Calculated properties

When thermal atomic layer deposition of W on W(110) from WCl5 and Al(CH3)3, with WCl5 dosed first (doses: 10 Pa for 2 s then 100 Pa for 10 s, with 5 s purges) is calculated with a mean-field microkinetic model on r2SCAN+rVV10//rev-vdW-DF2 (worse than guessing on published processes) (remark: this model missed its lab check; saturation is unsure, as dense layers rebuild the surface; no growth of W, with solid C favoured; that may be false, as this functional puts deposition too far uphill), the net W growth per cycle at 100 °C is 0.00 atoms/nm², the net W growth per cycle at 200 °C is 0.00 atoms/nm², the net W growth per cycle at 300 °C is 0.00 atoms/nm² and the net W growth per cycle at 400 °C is 0.00 atoms/nm².